Computed values

formula & symmetry & case & theory & remark & result \\
\hline
polar orthorhombic (Pca21) HfO$_{2}$ with La on 6.25% of the cation sites and F on 3.12% of the anion sites & - & unstressed, disorder represented by a single Hf$_{30}$La$_{2}$O$_{62}$F$_{2}$ quasirandom cell & r2SCAN+rVV10 & - & V per cation 33.97 Å^3; mean polar displacement of the anions from their fluorite sites 0.275 Å \\
GeSi$_{3}$ & P-4m2 & Te-on-Ge substitution, chemically ordered alloy, elemental reservoirs (Δμ$_{i}$ = 0 for all species) & HSE & not converged with the cell's size; not checked against measurements & formation energy (charge 0, Fermi level at VBM) 2.27 eV \\
Sc-substituted GaN (layered hexagonal, no buckling allowed, 50 cation% Sc in total, packed plane by plane into adjoining basal planes) & - & Ga$_{24}$Sc$_{24}$N$_{48}$ periodic cell, no epitaxial constraint, relaxed lattice & GGA-PBEsol & not checked against measurements & energy relative to the wurtzite-type (B4) structure 70.4 meV per formula unit \\
the gas-phase dissociative electron attachment e⁻ + MoO2Cl(OMe) → MoOCl(OMe)⁻ + O & - & - & ωB97M-V//ωB97X-D3(BJ) & not checked against measurements; unsure, as CCSD(T) disagrees & thermochemical reaction threshold ΔE(0 K) 4.44 eV \\